DFT results

Q: What does r2SCAN give for AlMn2Mo(110) in Fm-3m (thickness t = 6.2 Å) (remark: doubtful)?
A: The density of states within about 0.2 eV of the Fermi level is 0.646 states/eV per atom, the spin polarisation near the Fermi level is 26.20 % and the largest spin moment on one atom is 3.921 μB.

Task: estimate the r2SCAN result for silver incorporated on the palladium sublattice in pyrite-type PdN2 in Pa-3 (substituted fraction x = 1/8).
Answer: lattice constant a 5.077 Å, mean distance from the doped site to its 6 nearest neighbours 2.325 Å and change in volume per atom 1.603 %

Q: What does PBEsol give for NiPd2Te6(010) in C2/m (thickness t = 6.0 Å)?
A: The density of states within about 0.2 eV of the Fermi level is 0.471 states/eV per atom.

Task: estimate the LDA result for PdIrNb2Si2(010) in Pmc2_1 (thickness t = 22.0 Å).
Answer: work function 4.47 eV